First-principles data

At the HISS level, a three-N-backbonded Si dangling bond plus SH near the interface between Si3N4 and the polar faces of GaN (depth 5.1 Å in a-Si3N4 from interface 2 with the N face (000-1) of GaN) (remark: one site in one model; the site was built around H, so may be tight; a lower structure may be missing; the passivant also bonds to other atoms; its rebonding leaves an atom further out short of a bond; its depth differs with its charge; not checked against measurements) shows a binding energy (positive if bound) relative to a free SH radical (Fermi level at the VBM of GaN) of 5.10 eV and a binding energy (positive if bound) relative to a free SH radical (Fermi level at mid-gap of GaN) of 2.97 eV.